Computed values

At the r²SCAN level, ThPu₂C₂ in R3̄m, #166 shows a mean Th Bader volume of 20.7 Å³, a mean Pu Bader volume of 28.9 Å³ and a mean C Bader volume of 15.1 Å³.